First-principles data

We ran r2SCAN with half a core hole on an O atom (neighbours Ga at 1.84 Å (which has 5 O), In at 2.10 Å (5 O), In at 2.15 Å (6 O)) in a-InGaZnO<sub>4</sub> (low density, 5.53 g/cc) (non-defective cell, melt-quench realization 2, spectrum broadened by 1 eV, photon energies calibrated using the experimental ZnO peak) (remark: not checked against measurements; a learned potential made the glass) and found that its O K-edge XAS peak cross-section (1st of 6 peaks) is 0.75 Mb, its σ<sub>peak</sub> (O K-edge, 2nd of 6 peaks) is 0.85 Mb, its oxygen K-edge X-ray absorption cross section at peak 3 of 6 is 0.86 Mb, its peak absorption cross section σ<sub>peak</sub> at the oxygen K edge (4th peak out of 6) is 0.87 Mb, its peak absorption cross section σ<sub>peak</sub> at the oxygen K edge (5th peak out of 6) is 0.56 Mb and its peak absorption cross section σ<sub>peak</sub> at the oxygen K edge (6th peak out of 6) is 0.48 Mb.